formula	symmetry	system	functional	vacuum work function [eV]
orthorhombic Fe₂CoNi	No. 47	(1 1 0) surface plane, 4.0 Å film	GGA-PBEsol	4.92